First-principles data

Crystal & Space group & System & Method & Remark & ΔE$_f$ [eV] \\
\hline
rhombohedral ordered MnS$_{0.5}$Se$_{0.5}$ & No. 166 & neutral Se vacancy defect, 28-atom supercell, elemental reference states & PBEsol & - & 2.7 \\
monoclinic ordered CuIn$_{0.25}$Ga$_{0.75}$O$_2$ & No. 10 & neutral Cu vacancy defect (site 1 of 2), 32-atom supercell, elemental reference states & PET-OMat-S (machine-learned potential) & - & 0.9 \\
triclinic WAl$_4$ & No. 1 & neutral antisite W on the Al sublattice (site 6 of 7), in the tungsten-rich limit, using a cell of 30 atoms & LDA & doubtful: it includes the strain energy of another functional's geometry & 1.0 \\
tetragonal PdGa$_5$ & No. 140 & neutral antisite Pd on the Ga sublattice (9-fold site), in the gallium-rich limit, using a cell of 48 atoms & r2SCAN & - & 0.6 \\